Computed values

When CaAg2Sn (space group P4/mmm) is calculated with DFT (LDA), the theoretical E_g is 0.00 eV.

We ran DD-RSH-CAM on CoAg3C6As6 (space group P-31m) and found that its theoretical E_g is 1.76 eV.

When TiSe2Cl2 (space group P-1) (on the lattice of ZrSe2Cl2) is calculated with HSE06+D3, the theoretical E_g is 1.78 eV.

We ran DFT-HSE06 on LaY2Sn (space group P4/mmm) and found that its theoretical E_g is 0.00 eV.

We ran evGW0@PBEsol on GeSiC2 (space group P-4m2) (at 8 GPa) and found that its theoretical E_g is 2.31 eV.

When BaVNiP2 (space group I-4m2) (-0.8% biaxial strain in the (110) plane) is calculated with DFT-HSE06, the theoretical E_g is 0.00 eV.

When YCuAu4 (space group R3m) is calculated with DFT-HSE06, the theoretical E_g is 0.00 eV.

When CaZr2TeO8 (space group Cmmm) (-3% biaxial strain in the (001) plane) is calculated with HSEsol, the theoretical E_g is 4.56 eV.

We ran DFT-HSE06 on Hg2Mg2STe2Se (space group Amm2) and found that its theoretical E_g is 1.20 eV.

We ran vdW-DF-cx on TaRuAl (space group P-62m) and found that its theoretical E_g is 0.00 eV.

When AuAlTe2 (space group I-42d) (on the lattice of AuGaTe2) is calculated with DFT (LDA), the theoretical E_g is 0.30 eV.

When Ba2SrSeO6 (space group Fm-3m) is calculated with DD-r²SCANH, the theoretical E_g is 5.80 eV.